When samarium nickelate (space group #62) is calculated with r2SCAN+U, the density is 7.80 g/cm³ and the energy above competing phases is -33 meV/atom.

We ran r2SCAN+rVV10 on π-germanium monosulfide and found that its density is 4.09 g/cm³ and its cohesive energy is 3.81 eV/atom. In the lab, GeS (Pnma) shows a cohesive energy of 715 kJ/mol (heats of formation). In the lab, GeS (amorphous) shows a density of 3.31 g/cm³ (red-brown form, specific gravity).

When AlV3O6 (space group #148) is calculated with r2SCAN, the density is 4.64 g/cm³, the energy above competing phases is 55 meV/atom and the cohesive energy is 6.23 eV/atom.

We ran r2SCAN on Sr7La5Os4O24 (space group P1) and found that its density is 6.89 g/cm³, its energy above competing phases is 36 meV/atom, its cohesive energy is 6.00 eV/atom and its states at Fermi level is 0.12 per eV per atom.

When TaGaB (space group #63) is calculated with r2SCAN, the density is 11.57 g/cm³, the energy above competing phases is 162 meV/atom, the cohesive energy is 6.09 eV/atom and the states at Fermi level is 0.31 per eV per atom.

We ran r2SCAN on Sn3Ge3N8 (space group #166) and found that its density is 7.06 g/cm³, its energy above competing phases is 193 meV/atom and its cohesive energy is 4.16 eV/atom.

When Hf(CN2)2 (space group P42/mnm) is calculated with r2SCAN, the density is 3.60 g/cm³, the energy above competing phases is 62 meV/atom and the cohesive energy is 6.42 eV/atom.

When Co3NiSi8 (space group Pm-3m) is calculated with r2SCAN, the density is 5.07 g/cm³, the energy above competing phases is -10 meV/atom, the cohesive energy is 5.10 eV/atom and the states at Fermi level is 0.26 per eV per atom.